Experiment gives Nb2O5 (orthorhombic, Pbam) a band gap of 3.5 eV. Calculations on R-niobia with hybrid DFT (HSE06) yield a theoretical minimum direct energy gap of 4.392 eV.